DFT results

* α-cristobalite SiO2(101) slab with 4.9 single Si–OH groups per square nanometer of surface, reaction B-O-H* + GaMe3 → B-O-GaMe2* + CH4 (next cycle's ligand exchange; following O-H* + BCl3 → O-BCl2* + HCl and then O-BCl2* + H2O → O-BCl(OH)* + HCl and then O-BCl(OH)* + H2O → O-B(OH)2* + HCl; the grafted B is bonded to one O of the surface), periodic cell with a 1.63 nm² cross section: transition-state theory on r2SCAN+rVV10 (remark: this method missed its lab check on barriers) base-10 logarithm of the forward reaction rate (s⁻¹ per vacant site) for the gaseous reactant at 1 Torr and 100 °C -0.9, base-10 logarithm of the forward reaction rate (s⁻¹ per vacant site) for the gaseous reactant at 1 Torr and 200 °C -0.7, base-10 logarithm of the forward reaction rate (s⁻¹ per vacant site) for the gaseous reactant at 1 Torr and 300 °C -0.6, base-10 logarithm of the forward reaction rate (s⁻¹ per vacant site) for the gaseous reactant at 1 Torr and 400 °C -0.5, log10 of the rate constant (s⁻¹) for reaction from the adsorbed state at 100 °C 1.2, log10 of the rate constant (s⁻¹) for reaction from the adsorbed state at 200 °C 3.7